Calculated properties

Within DFT (PBEsol), the band of the Si-O stretch of OH bonded to Si (one mode per cell) at the reacting site after the step La-O-H* + Hf(NMe2)4 → La-O-Hf(NMe2)3* + HNMe2 (earlier: LaCp3 binds at O-H and loses Cp as CpH, then H2O replaces the grafted group's Cp with OH, releasing CpH (twice)) on hydroxylated (101) face of α-cristobalite SiO2 with 4.9 OH nm⁻² present as single silanols (1.6 nm² surface cell) (remark: another conformer than in r2SCAN+rVV10; other bonds also changed, which the equation doesn't show; the product may have lower forms) is found to have a mean internuclear distance r of the bonds taking part in the stretch of 1.650 Å.